[DFT-HSE06] Hf3Cr3As2P [P-6]: density of states within about 0.4 eV of the Fermi level = 0.458 states/eV per atom, energy of mixing from HfCrP and HfCrAs in the P-62m structure = 18.12 meV/atom
[BEEF-vdW] Zr2PdNiCu2Ga2 [P-4m2], Zn substituting for Ga, 1 in 8: density of states within about 0.4 eV of the Fermi level = 0.464 states/eV per atom
[r2SCAN+D4] Al2Zn13 [R-3m, #166], neutral interstitial H, supercell of 30 atoms: density of states within about 0.4 eV of the Fermi level = 0.245 states/eV per atom
[DFT-PBEsol] Al4InZn3Sr2 [P-4m2, #115]: density of states within about 0.4 eV of the Fermi level = 0.323 states/eV per atom
[r2SCAN-L] Fr2AgF6 [Fm-3m], neutral Fr vacancy, 36-atom cell (remark: doubtful: the average over energy may be far from the value at the Fermi level itself, and can even change the other way): density of states within about 0.4 eV of the Fermi level = 0.627 states/eV per atom
[r2SCAN+SOC] Nb5W4 [I4/mmm]: density of states within about 0.4 eV of the Fermi level = 0.775 states/eV per atom
[DFT-PBEsol] Sr3HfAl2O9 [P-3m1], Ga substituting for Al, 25% Ga: density of states within about 0.4 eV of the Fermi level = 0.621 states/eV per atom
[DFT-HSE06] AuBa2N2 [P-1, #2], neutral vacant N site, supercell of 30 atoms: density of states within about 0.4 eV of the Fermi level = 0.330 states/eV per atom
[r2SCAN+rVV10] In5Rh [I4/mcm, #140], substitutional Pb on the In site (10-fold site), 1 out of 20 (remark: doubtful): density of states within about 0.4 eV of the Fermi level = 0.370 states/eV per atom
[DFT-PBEsol] Mn2B [I4/mcm]: density of states within about 0.4 eV of the Fermi level = 0.949 states/eV per atom
[DFT-r2SCAN] La2Cu5Au [Amm2]: density of states within about 0.4 eV of the Fermi level = 0.535 states/eV per atom, shear modulus (Hill average) = 22.86 GPa, Young's modulus (Hill average) = 62.50 GPa, energy of mixing from LaAu3 and LaCu3 in the P63/mmc structure = -9.217 meV/atom, Poisson's ratio (Hill average) = 0.367, longitudinal speed of sound in a polycrystal = 3.594 km/s
[MS-PBEl] Al3AgTi2 [R-3m, #166], neutral vacant Ag site, supercell of 24 atoms: density of states within about 0.4 eV of the Fermi level = 0.544 states/eV per atom, spin polarisation near the Fermi level = -28.69 %
[DFT-PBEsol] PtCoCa2N [P4/mmm, #123]: density of states within about 0.4 eV of the Fermi level = 0.548 states/eV per atom
[DFT-r2SCAN] WHfSi [Pnma, #62], substitutional Co on the Si site, 1 out of 8: density of states within about 0.4 eV of the Fermi level = 0.438 states/eV per atom
[DFT-HSE06] rhombohedral bismuth, substitutional Sr impurity, 1 out of 32: density of states within about 0.4 eV of the Fermi level = 0.228 states/eV per atom
[DFT-HSE06] NiPd2VGe2 [P2_1/m, #11]: density of states within about 0.4 eV of the Fermi level = 0.409 states/eV per atom